First-principles data

4H-silicon carbide, N–As defect pair (N_{C}–As_{Si}), 4H polytype, charge 0, on the Si site with 4 C at 1.88 to 1.89 Å and the C site with 4 Si at 1.88 to 1.90 Å
functional: r2SCAN meta-GGA
remark: such values missed their lab check
C 1s binding energy shift from the defect-free crystal in the initial-state approximation, for one atom 2.7 Å from the defect centre (lower value of 2 site types at this distance): 0.27 eV
mean C 1s BE shift vs. defect-free bulk in the initial-state approximation (2 atoms 2.7 Å from the defect centre, higher-valued of 2 groups at this distance): 0.40 eV
C 1s binding energy shift relative to defect-free bulk in the initial-state approximation (single atom 2.9 Å from the defect centre): 0.24 eV
initial-state C 1s core-level shift (CLS) in binding energy vs. pristine bulk, mean over 2 atoms 3.5 Å from the defect centre: -0.12 eV
initial-state C 1s core-level shift (CLS) in binding energy vs. pristine bulk, mean over 2 atoms 3.7 Å from the defect centre: -0.24 eV

cubic diamond (carbon), C–C defect pair (C_{i}–C_{i}), charge 0
functional: r2SCAN meta-GGA
remark: such values missed their lab check
initial-state C 1s core-level binding energy shift relative to the pristine crystal for an atom 1.8 Å from the defect center (higher value of 2 inequivalent site types at that distance): 0.17 eV
C 1s binding energy shift from the defect-free crystal in the initial-state approximation, for one atom 2.3 Å from the defect centre (lower value of 2 site types at this distance): -0.78 eV
initial-state C 1s core-level binding energy shift relative to the pristine crystal for an atom 2.3 Å from the defect center (higher value of 2 inequivalent site types at that distance): 0.20 eV
C 1s binding energy shift relative to defect-free bulk in the initial-state approximation (single atom 2.5 Å from the defect centre): -0.69 eV
C 1s binding energy shift from the defect-free crystal in the initial-state approximation, for one atom 2.6 Å from the defect centre (lower value of 2 site types at this distance): -0.17 eV
initial-state C 1s core-level binding energy shift relative to the pristine crystal for an atom 2.6 Å from the defect center (higher value of 2 inequivalent site types at that distance): 0.40 eV